{"formula": "SrCaZn2", "sg": "Pmmn", "xc": "r²SCAN", "heat of formation [eV atom⁻¹]": -0.21}
{"formula": "La2AuN2Br", "sg": "Cmmm", "xc": "r²SCAN", "heat of formation [eV atom⁻¹]": -1.19}
{"formula": "MnPd2O6", "sg": "P2/m", "xc": "r²SCAN+U", "heat of formation [eV atom⁻¹]": -0.94}
{"formula": "Cu3Cl4", "sg": "I-42m", "xc": "r²SCAN+rVV10", "heat of formation [eV atom⁻¹]": -0.73}
{"formula": "LaMgZn2", "sg": "Cmcm", "xc": "r²SCAN", "heat of formation [eV atom⁻¹]": -0.30}
{"formula": "BaMg2As2", "sg": "I4/mmm", "xc": "PBE", "heat of formation [eV atom⁻¹]": -0.93}
{"formula": "Ba5SrSi2O10", "sg": "Fmm2", "xc": "r²SCAN", "heat of formation [eV atom⁻¹]": -3.16}
{"formula": "Cu2MgO4", "sg": "I41/a", "xc": "LDA", "heat of formation [eV atom⁻¹]": -1.40}
{"formula": "RbCr3O8", "sg": "P-3m1", "xc": "r²SCAN", "heat of formation [eV atom⁻¹]": -2.05}
{"formula": "Ca2InRuO6", "sg": "C2/m", "xc": "r²SCAN", "heat of formation [eV atom⁻¹]": -2.20}
{"formula": "Sc2TcO5", "sg": "C2/m", "xc": "r²SCAN", "heat of formation [eV atom⁻¹]": -3.00}
{"formula": "PbCl2·2H2O", "sg": "P1", "xc": "r²SCAN+rVV10", "heat of formation [eV atom⁻¹]": -1.18}
{"formula": "KAcPoTe", "sg": "P-6m2", "xc": "r²SCAN+rVV10", "heat of formation [eV atom⁻¹]": -1.58}
{"formula": "TlAg2I3", "sg": "P-4m2", "xc": "r²SCAN+rVV10", "heat of formation [eV atom⁻¹]": -0.40}
{"formula": "HgCdTe2", "sg": "Pbam", "xc": "r²SCAN+rVV10", "heat of formation [eV atom⁻¹]": -0.32}
{"formula": "AgZr3Te6", "sg": "R-3", "xc": "r²SCAN+rVV10", "heat of formation [eV atom⁻¹]": -0.92}